First-principles data

[DFT (r2SCAN)] Au13Ag3 [Amm2, No. 38]: cell length a = 8.144 Å, b = 8.303 Å, lattice constant c = 8.277 Å
[DFT (r2SCAN)] Tl2HSBr [P21/m], (100) surface, 12.0 Å film: VBM depth below vacuum = 5.15 eV
[r2SCAN+rVV10] TiAl2 [Cmmm, No. 65], lithium substitutional on aluminum (site 1 of 3), 1 out of 24: DOS within ~0.4 eV of E_F = 0.480 states/eV per atom
[PBEsol+D3(BJ)] Ga7AlSe5S3 [P3m1, No. 156], neutral sulfur monovacancy (site 2 of 3), 48-atom supercell, referenced to the pure elements (remark: doubtful: it includes the strain energy of another functional's geometry): E_f = 3.54 eV
[MACE-MPA-0 (machine-learned potential)] Al8C3N4 [R-3m, No. 166], sulfur substitutional on nitrogen (site 2 of 2), 1 out of 12: energy of substitution = 2.22 eV
[vdW-DF2] IrAl3 [P63/mmc, No. 194]: DOS within ~0.4 eV of E_F = 0.209 states/eV per atom
[HSE12s] (001)-oriented Ag4Al3 surface [C2/m, No. 12], 13.0 Å thick: DOS within ~0.2 eV of E_F = 0.269 states/eV per atom
[DFT (PBEsol)] (001)-oriented SrZnCl4 surface [I41/a, No. 88], 3.6 Å thick: surface formation energy = 0.21 J/m^2
[DFT (PBEsol)] SrIrCoO6 [P312, No. 149]: DOS within ~0.4 eV of E_F = 0.711 states/eV per atom
[DFT (r2SCAN)] (110)-oriented Au8Ag3Ga2 surface [Cmmm, No. 65], 13.9 Å thick: surface formation energy = 0.77 J/m^2
[DFT (LDA)] (001)-oriented LiCaSb surface [Pnma, No. 62], 16.4 Å thick: surface formation energy = 0.87 J/m^2
[DFT (r2SCAN)] Sc2VAlO6 [R3, No. 146], zinc substitutional on aluminum, 1 out of 4 (remark: doubtful): energy of substitution = 3.77 eV
[hybrid DFT (HSE06)] (110)-oriented Pd2Au6Al surface [C2/m, No. 12], 8.7 Å thick (remark: doubtful: it includes the strain energy of another functional's geometry): surface formation energy = 1.16 J/m^2
[hybrid DFT (HSE06)] Ti6GeSi2 [P31m, No. 157], manganese substitutional on titanium (11-fold site), 1 out of 18: near-E_F spin polarization = 3.60 %, net spin magnetization integrated over the cell = 2.413 Bohr magnetons, highest spin moment of any atom = 4.177 Bohr magnetons
[MACE-MPA-0 (machine-learned potential)] LaY5Ni4Au4 [P1, No. 1]: cell volume per atom = 22.0 A^3/atom
[DFT (r2SCAN)] (010)-oriented Cu2GeS2Se surface [Imm2, No. 44], 22.4 Å thick: electron affinity = 4.63 eV